We ran r²SCAN on Ca1 Ga1 Si1 [P-6m2] and found that its formation energy from the elements is -0.5 eV/atom.
We ran r²SCAN on As6 Ba5 La3 [P1] and found that its formation energy from the elements is -1.5 eV/atom.
When F6 Ti1 Tl2 [P-3m1] is calculated with r²SCAN, the formation energy from the elements is -3.0 eV/atom.
When As1 Cu1 K1 [P6₃/mmc] is calculated with r²SCAN, the formation energy from the elements is -0.3 eV/atom.
We ran r²SCAN on Au4 N4 Ti5 [R-3m] and found that its formation energy from the elements is -1.3 eV/atom.
When Al1 Cu1 F6 [P2₁/c] is calculated with PBE, the formation energy from the elements is -2.4 eV/atom.
We ran r²SCAN on Pb2YAgSe4 [Cmmm] and found that its formation energy from the elements is -1.0 eV/atom.
When SrSm2Zr4F24 [P4/mmm] is calculated with PBE0, the formation energy from the elements is -4.0 eV/atom.
When Ca1 Se4 Y2 [Cmmm] is calculated with r2SCAN+rVV10, the formation energy from the elements is -2.1 eV/atom.
When Ba1 Dy2 O5 Pd1 [P4/mbm] is calculated with HSE06, the formation energy from the elements is -2.8 eV/atom.
When Be1 P1 Rb1 [Pmn2₁] is calculated with r2SCAN+rVV10, the formation energy from the elements is -0.4 eV/atom.
We ran r²SCAN on Al1 O6 Os2 [P2₁/m] and found that its formation energy from the elements is -1.5 eV/atom.
When C2 Li2 Mg1 O6 [C2/m] is calculated with r²SCAN, the formation energy from the elements is -2.1 eV/atom.
When Ba3 Mo2 N2 O5 [Imm2] is calculated with r²SCAN, the formation energy from the elements is -2.2 eV/atom.
When Li2ZnS2 [P3m1] is calculated with r²SCAN, the formation energy from the elements is -1.3 eV/atom.
We ran r2SCAN+rVV10 on H₃₀Si₁₄C₆O₂₅ [P321] and found that its formation energy from the elements is -1.6 eV/atom.
When Co2 O8 V3 [R-3] is calculated with r2SCAN+U, the formation energy from the elements is -2.0 eV/atom.
We ran PBE on UZr2B6 [P6/mmm] and found that its formation energy from the elements is -0.9 eV/atom.
When Ni2 O6 Te1 [P4₂/mnm] is calculated with r²SCAN, the formation energy from the elements is -1.1 eV/atom.
We ran r2SCAN+rVV10 on Cs1 La1 Te2 [R-3m] and found that its formation energy from the elements is -1.8 eV/atom.
We ran r²SCAN on Ba1 Ce2 O6 Sr1 [R3] and found that its formation energy from the elements is -3.4 eV/atom.
When Na2 P1 Ru1 [P4/nmm] is calculated with r²SCAN, the formation energy from the elements is -0.5 eV/atom.
When PdPtAu [Cmcm] is calculated with r²SCAN, the formation energy from the elements is 0.0 eV/atom.
We ran r2SCAN+U on Li1 Ni2 O4 [P2/m] and found that its formation energy from the elements is -1.2 eV/atom.